First-principles data

When a Cr-for-C substitution (Cr_C) in 3C-silicon carbide (charge +1, 3 unpaired electrons, Cr relaxed off the site, like an interstitial beside a vacancy, no free-carrier scattering, 1e20 defects/cm³) is calculated with PBEsol (partly with r2SCAN force constants) + T-matrix and Boltzmann transport (remark: the same calculation in r2SCAN missed its lab check on dopants that give free carriers; leaves out scattering by the defect's spin or reorientation), the mean inverse phonon lifetime at 2 THz from the defect mass difference alone is 0.17 ns⁻¹, the mean inverse phonon lifetime at 3 THz from the defect mass difference alone is 1.0 ns⁻¹, the mean inverse phonon lifetime at 4 THz from the defect mass difference alone is 4.5 ns⁻¹, the mean inverse phonon lifetime at 6 THz from the defect mass difference alone is 61 ns⁻¹, the mean inverse phonon lifetime at 8 THz from the defect mass difference alone is 90 ns⁻¹ and the mean inverse phonon lifetime at 12 THz from the defect mass difference alone is 44 ns⁻¹.